| compound | symmetry | case | theory | remark | result |
|---|---|---|---|---|---|
| ordered CdS0.75Te0.25 | Cm | - | DFT-LDA | doubtful: the gap is so narrow that the bands may be inverted | hole effective mass (harmonic mean over directions) 0.166 m0 |
| Ba3LaTe4 | Cmmm | calcium-on-barium substitution (Ca_Ba) (site 1 of 2), sublattice concentration 1/12 | HSE | - | average DOS within approximately ±0.4 eV of the Fermi level 0.295 states/eV per atom |